According to one-shot HSE06 on r2SCAN+rVV10 orbitals and geometries, a Pca2_1 ZrO$_2$ (110) slab in vacuum (8 cation layers) (polar c axis, 1 O replaced with Cl (2 Cl per O) on each face of a 37 Å² surface cell) (remark: not checked against measurements) has a surface formation energy (mean of both faces, relative to the crystal and free HCl and H2O at 0 K) of 0.4 J m-2, a relative energy ΔE with the bulk m-phase (P21/c) and isolated HCl and H$_2$O at 0 K as reference states of 188.6 meV per cation, a parent-crystal ΔE vs. bulk monoclinic (P21/c) of 62.4 meV per cation, a total-energy change per oxygen atom of the bare film replaced by 2 Cl, with uptake of HCl and release of H$_2$O (exothermic if negative) of -2.543 eV and an ionisation potential shift relative to the clean slab (measured from the bulk valence band maximum, averaged over the two faces) of 2.67 eV. According to one-shot HSE06 on r2SCAN+rVV10 orbitals and geometries, a c-HfO$_2$ (110) slab in vacuum (Fm-3m, 5 cation layers) (both faces clean, not allowed to lower its symmetry) (remark: not checked against measurements; keeps its phase only while its symmetry is held) has a surface formation energy (mean of both faces) of 1.6 J m-2 and an energy difference E − E$_m$ (m: bulk monoclinic P21/c phase) of 958.9 meV per cation. At the PBEsol on r2SCAN+rVV10 geometries level, a Pca2_1 Hf$_{0.5}$Zr$_{0.5}$O$_2$ (101) slab in vacuum (8 cation layers) (1 × (H⁺ attached to the negative side, Cl⁻ to the positive side) per 37 Å² cell, Hf and Zr occupying alternate planes, polar along c) (remark: not checked against measurements) shows a surface formation energy (mean of both faces, relative to the crystal and free HCl at 0 K) of 1.1 J m-2, an energy with respect to the bulk monoclinic (P21/c) phase and isolated HCl at 0 K of 372.4 meV per cation, a parent-crystal ΔE vs. bulk monoclinic (P21/c) of 55.2 meV per cation and a reaction energy relative to the bare film per pair of charges added to the surfaces, with uptake of HCl (negative if favorable) of -3.341 eV.